Q: What does HSE give for Mo replacing vanadium in α-VSr2O4 (1/5 substitution) (remark: doubtful: the cell isn't fully relaxed)?
A: The density of states N(E) averaged over approximately EF ± 0.4 eV is 0.053 states/eV per atom, the spin polarization near the Fermi level is 96.45 %, the total spin moment per cell is 6 μB and the largest atomic spin magnetic moment is 1.060 μB.

Task: estimate the GGA-PBEsol result for Ti6PtTe2 (P-62m).
Answer: average volume per atom 17.6 Å3/atom

Q: What does LDA give for Mg3Cd2ZnTe6 (P-4m2)?
A: The computed widest gap in the density of states around EF is 1.272 eV and the computed energy gap between occupied and unoccupied states is 1.272 eV.

Task: estimate the r²SCAN result for O substituting for B in YFeCo3B (P6/mmm) (1 in 6) (remark: doubtful).
Answer: energy of substitution 0.04 eV

Q: What does MACE-MPA-0 (machine-learned potential) give for Ba substituting for K in K2NaRhH6 (P-3m1) (1 in 12)?
A: The energy of substitution is -0.94 eV.

Task: estimate the GGA-PBEsol result for a (110) slab of AuPt3 (Pmmm) (film 4.6 angstroms in thickness).
Answer: WF 5.74 eV

Q: What does optB86b-vdW give for a neutral Br vacancy (site 1 of 2) in NbCs2SBr5 (I4mm) (supercell of 36 atoms) (remark: doubtful: the moment doesn't fit the electron count, so bands are partly filled on this k-mesh)?
A: The total spin moment per cell is 0.777 μB and the largest atomic spin magnetic moment is 0.479 μB.

Q: What does LDA give for a neutral Br vacancy (site 1 of 2) in NaSr2InBr6 (R3) (30-atom cell) (remark: doubtful: it relaxed to a cell whose proportions differ from the given one's by over 8%)?
A: The computed widest gap in the density of states around EF is 1.847 eV and the computed energy gap between occupied and unoccupied states is 0.295 eV.